formula & space group & functional & result & expt. \\
\hline
La2Ti4O11 & C2/c & r²SCAN & G-modulus 60.1 GPa; modulus of elasticity in tension 158 GPa; Poisson's ratio ν 0.32; D_calc 4.98 g/cc; modulus of hydrostatic compression 140 GPa; universal anisotropy index (5G_V/GR + KV/KR − 6) 0.68 & - \\
CrCo2Zn2 & I4/mmm & r²SCAN & Cr-site Vzz 2.19 ×10²¹ V/m²; EFG asymmetry parameter η at the Cr site 0.00; magnitude of the Cr quadrupole coupling constant 7.95 MHz; highest Cr NQR frequency 3.98 MHz; Co-site Vzz 2.12 ×10²¹ V/m²; EFG asymmetry parameter η at the Co site 0.00 & - \\
Ca2NiIr2 & Immm & r²SCAN & V/N 19.7 Å^3/atom & - \\
Ba3Ga3N5 & P-1 & r²SCAN & G-modulus 38.8 GPa; modulus of elasticity in tension 102 GPa; Poisson's ratio ν 0.32; D_calc 6.15 g/cc; modulus of hydrostatic compression 92.8 GPa; universal anisotropy index (5G_V/GR + KV/KR − 6) 0.99 & Ba3Ga3N5 (monoclinic, C2/c): density 6.004 g/cm³ (calculated from X-ray cell) \\
Ti2GaC & R3m & r²SCAN & Drude plasma energy ħΩ_p 3.76 eV; root mean square (RMS) electron velocity on the Fermi surface 5.28 ×10⁵ m/s; ρ·λ 18.7 ×10⁻¹⁶ Ω m²; smallest intraband plasma frequency 1.43 eV; plasma frequency along the direction where it is highest 4.50 eV; ρλ product along the best axis 13.2 ×10⁻¹⁶ Ω m² & - \\
C8H5BrO4 & P-1 & r2SCAN+rVV10 & G-modulus 9.7 GPa; modulus of elasticity in tension 24.8 GPa; Poisson's ratio ν 0.29; D_calc 2.14 g/cc; modulus of hydrostatic compression 13.7 GPa; universal anisotropy index (5G_V/GR + KV/KR − 6) 6.2 & - \\
YZn3As3 & P63/mmc & r²SCAN & average atomic basin volume of yttrium from Bader analysis 15.6 Å^3; average atomic basin volume of zinc from Bader analysis 15.6 Å^3; average atomic basin volume of arsenic from Bader analysis 28.9 Å^3 & - \\
CdPuF6 & R-3m & r2SCAN+U & magnetic moment at the Pu site 3.51 μ_B & - \\